PBE predicts that Ga2AlSb3 [Imm2] (+3% uniaxial strain along [100]) has a lowest Γ-point phonon frequency excluding acoustic modes (imaginary reported as negative) of 55.67 1/cm. PBEsol gives Cu2O [Pn-3m] (+2.4% biaxial strain in the (001) plane) a lowest Γ-point phonon frequency excluding acoustic modes (imaginary reported as negative) of 56.75 1/cm. PBEsol predicts that K$_2$Be$_2$AsBi [P$\bar{6}$m2, #187] has a lowest Γ-point phonon frequency excluding acoustic modes (imaginary reported as negative) of 44.42 1/cm. PET-MAD-S 1.6 (machine-learned potential) predicts that MgCuF$_3$ [P2/m, #10] has a lowest Γ-point phonon frequency excluding acoustic modes (imaginary reported as negative) of 75.12 1/cm. PET-OMAD-S (machine-learned potential) predicts that Pb$_2$CGe [P$\bar{4}$m2, #115] has a lowest Γ-point phonon frequency excluding acoustic modes (imaginary reported as negative) of 50.56 1/cm. PBE predicts that In4GaP2Sb3 [R3m] has a lowest Γ-point phonon frequency excluding acoustic modes (imaginary reported as negative) of 27.50 1/cm. MACE-MPA-0 (machine-learned potential) gives PbCaSn$_2$O$_6$ [I$\bar{4}$2m, #121] a lowest Γ-point phonon frequency excluding acoustic modes (imaginary reported as negative) of -134.9 1/cm. PBEsol gives SrPbTi$_2$O$_6$ [Pmm2, #25] a lowest Γ-point phonon frequency excluding acoustic modes (imaginary reported as negative) of 59.36 1/cm, a one-third of the trace of the high-frequency dielectric tensor of 6.707 and a n$_{avg}$ (long-wavelength limit, mean over directions) of 2.590. In experiments on Pb0.5Sr0.5TiO3 (alloy), the refractive index is 2.27 (film, at 532 nm).